First-principles data

## RuIr3Te8 [P-3m1]
r2SCAN results
bulk modulus: 51 GPa

## InNbW3Se8 [P63/mmc]
r2SCAN results
shear modulus: 24 GPa
Young's modulus: 59 GPa